| Compound | Space group | System | Method | Zero-phonon line for electron capture in charge state 0 [eV] | Relaxation energy E_rel (electron capture, initial charge 0) [eV] | Average vibrational quantum for electron capture by a centre of charge 0 [meV] | Huang–Rhys factor (lower bound) for electron capture in the 0 charge state | Classical barrier height E_b for radiationless electron capture at defect charge 0 [eV] | Photoluminescence peak energy for radiative recombination of a conduction-band electron with the defect in charge state 0 [eV] |
|---|---|---|---|---|---|---|---|---|---|
| tetragonal Sr2GaNbO6 | I4/m | Ti dopant on a Nb site (Ti_Nb) | r2SCAN with HSE06 band edges | 4.06 | 1.00 | 54 | 18.4 | 2.35 | 3.06 |